r²SCAN gives LaIr2Si4 (space group Pnma) a calculated band gap with spin-orbit coupling of 0.00 eV.